The reaction [CH3S]* + HfCl4 → Cl* + [CH3S]HfCl3 at a full inhibitor layer of methanethiol (bound by MeSH + OH* → CH3S* + H2O; 3.3 per nm²) on a-HfO2 (6.7 OH/nm²) (10 Pa gas pressure, 1.19 nm² cell) was studied in transition-state theory on rev-vdW-DF2//r2SCAN+rVV10 (remark: not checked against measurements; from a constrained structure, not a true saddle; one patch of a glass that a learned potential made; the constraint may raise the top; the products lie above the transition state; with estimated vibrations), where its log10 of the rate constant from the adsorbed state in s⁻¹ at 250 °C equals 3.5.